Simulation summary

Compound; Space group; Case; Theory; Result
NaAg3ZrSe2S2; Cmm2, #35; -; MACE-MPA-0 (machine-learned potential); volume 27.2 A^3/atom
In12Se3S; R-3m; -; hybrid DFT (HSE06); "density of states within about 0.4 eV of the Fermi energy 0.327 states/eV per atom; ΔH_mix relative to In3Se (R-3m) and In3S (R-3m) 2.344 meV/atom"
LaBiAl2O6; R3, #146; Sn substitutional on Bi (Sn_Bi), sublattice concentration 1/4; DFT (r2SCAN); substitution energy 0.69 eV
Ir4Pt5; I4/mmm; -; HSE03; density of states within about 0.2 eV of the Fermi energy 1.261 states/eV per atom
Au3AgZn4; R-3m, #166; -; MACE-MPA-0 (machine-learned potential); enthalpy of formation -0.18 eV/atom
Zr4RuRh; P4/mmm, #123; (110)-oriented surface, film thickness 9.3 Å; DFT (PBEsol); E_surf 1.88 J m-2
Ta2Si; I4/mcm, #140; Lu substitutional on Ta (Lu_Ta), sublattice concentration 1/16; DFT (r2SCAN); density of states within about 0.4 eV of the Fermi energy 0.541 states/eV per atom
FrNiBr3; P63/mmc, #194; neutral native Fr interstitial (Fr_i), 30 atoms/cell; DFT (PBEsol); "net spin magnetization integrated over the cell 11 μ_B; highest spin magnetic moment among all atomic sites 1.363 μ_B"